Simulation summary

Calculations on Fr2KAuF6 (francium potassium gold fluoride) (Fm-3m, No. 225) with DFT-r2SCAN yield a shortest Au–F bond length of 2.12 Å, a shortest K–F bond length of 2.55 Å and a shortest Fr–F bond length of 3.31 Å. With r2SCAN+rVV10, we obtain for C14H16N2O2S (P-1) a C44 of 11.4 GPa, a C55 of 4.9 GPa, a C66 of 9.4 GPa, a C14 of 1.6 GPa, a C15 of -0.4 GPa and a C16 of 0.9 GPa. With DFT-r2SCAN, we obtain for the Sc-Zn-In compound Sc2Zn2In (P4/mbm, No. 127) an unscreened Drude ħω_p of 3.76 eV, a minimum unscreened plasma energy over polarizations of 2.87 eV, a lowest plasmon energy of 13.39 eV, a plasmonic quality factor −ε_1/ε_2 at 633 nm of 0.16, a total solar absorptance of an opaque surface of 42 % and a daylight transmission at 10 nm thickness of 28 %. Calculations on MgHfWO6 (magnesium hafnium tungsten oxide) (P4_2nm, No. 102) with DFT-r2SCAN yield an effective mass of holes in the a–b plane of 1.9 m₀ and a m_h* along c of 2.5 m₀. With DFT-r2SCAN, we obtain for BiRhSe (bismuth rhodium selenide) (P2_1/c, No. 14) a formation energy of -0.44 eV per atom. With DFT-r2SCAN, we obtain for ordered ScMg0.25Zn0.75 (R-3m, No. 166) a shortest Sc–Zn bond length of 2.79 Å and a shortest Sc–Mg bond length of 2.99 Å. Calculations on Cs2Li2PuS4 (C2/m) with r2SCAN+rVV10 yield an average Bader charge of Cs of 0.79 e, an average Bader charge of Li of 0.87 e, an average Bader charge of Pu of 1.97 e and an average Bader charge of S of -1.32 e. With DFT-r2SCAN, we obtain for La2ScRh4Sb3 (P-4m2) a volume per atom of 21.6 Å^3/atom. With DFT-r2SCAN, we obtain for the Pd-Cu-Al compound Pd4Cu5Al (P-1, No. 2) an intraband plasma frequency of 5.92 eV, a Fermi velocity v_F (rms) of 8.20 ×10⁵ m/s, a ρλ of 11.9 ×10⁻¹⁶ Ω m², a minimum unscreened plasma frequency of 5.18 eV, a Drude plasma energy (maximum over directions) of 6.91 eV and a ρ_0λ along the best axis of 8.95 ×10⁻¹⁶ Ω m². Calculations on Sc5Ni2Si (scandium nickel silicide) (I4/mcm, No. 140) with DFT-r2SCAN yield a C11 of 123 GPa, a C12 of 75.7 GPa, a C13 of 76.3 GPa, a C33 of 99.0 GPa, a C44 of 44.4 GPa and a C66 of 31.9 GPa. Calculations on Sr2LaNbN4 (strontium lanthanum niobium nitride) (Pmn2_1, No. 31) with DFT-r2SCAN yield an avg. Bader vol. (Sr) of 19.3 Å^3, an avg. Bader vol. (La) of 22.9 Å^3, an avg. Bader vol. (Nb) of 12.9 Å^3 and an avg. Bader vol. (N) of 20.4 Å^3. With r2SCAN+U shifted to the HSE06 gap, we obtain for BaFe(BO3)2 (P-1) a refractive index n (λ → ∞) of 2.44, an optical dielectric constant of 5.95, a birefringence in the long-wavelength limit of 1.045, a birefringence value (Δn) at λ = 589 nm of 0.336, a threshold energy for direct absorption of 1 per micrometer of 1.45 eV and a theoretical offset of the absorption onset above the band gap of 0.13 eV. With DFT-r2SCAN, we obtain for the Sr-Rh-Cd compound Sr2Rh2Cd (Immm, No. 71) a color coordinate L* of 74, a CIELAB red-green coordinate a* of 1, a CIELAB yellow-blue coordinate b* of 0.00 and a C* value in CIELAB color space of 1. Calculations on Bi3SbSe6 (P2_1/m, No. 11) with r2SCAN+rVV10 yield an electron band mass of 0.27 m₀. With DFT-r2SCAN, we obtain for NaAgAl2S4 (sodium silver aluminum sulfide) (I-42m, No. 121) an effective mass of holes in the a–b plane of 1.2 m₀ and a m_h* along c of 8.8 m₀. Calculations on the Mg-Cu-Ga compound MgCu2Ga (Fm-3m, No. 225) with DFT-r2SCAN yield a reflectance trough wavelength of 700 nm and a reflectance at the local minimum of the reflection spectrum of 27 %. With DFT-r2SCAN, we obtain for the Ti-Fe-Pt compound Ti6Fe5Pt (Cmmm, No. 65) a density of states at the Fermi level of 0.63 per eV per atom. With DFT-r2SCAN, we obtain for GdAgW2O8 (C2/m) a formation energy of -2.45 eV per atom. Calculations on the Ta-Nb-In compound Ta2NbIn (P4/mmm, No. 123) with DFT-r2SCAN yield a shortest Ta–Nb bond length of 2.83 Å and a shortest Ta–In bond length of 2.98 Å. With DFT-r2SCAN, we obtain for LaY4Cu5 (P4/mmm) a B_0 of 71 GPa. With r2SCAN+rVV10, we obtain for C12H13BF2O4 (P-1, No. 2) a splitting of the top two valence bands of 0.00 eV. With DFT-r2SCAN, we obtain for AlGa2Ir2NiHf3 (Amm2, No. 38) an electron occupation of the 4s subshell per gallium atom of 1.1, an occupied Ga 4s band centre relative to E_F of -7.02 eV, an electron occupation of the 4p subshell per gallium atom of 2.4, an occupied Ga 4p band centre relative to E_F of -3.23 eV, an electron occupation of the 3p subshell per aluminum atom of 2.3 and an occupied Al 3p band centre relative to E_F of -3.25 eV. Calculations on YInI4 (yttrium indium iodide) (C2/m, No. 12) with r2SCAN+rVV10 yield a hole eff. mass (7° from c) of 0.29 m₀, a hole mass along the b-axis of 1.2 m₀ and a hole effective mass at 7° from the a* axis of 1.9 m₀. With DFT-r2SCAN, we obtain for U3Ni4Si4 (uranium nickel silicide) (Immm, No. 71) a magnitude of the spin contribution to the uranium magnetic moment in the presence of SOC of 1.86 μ_B.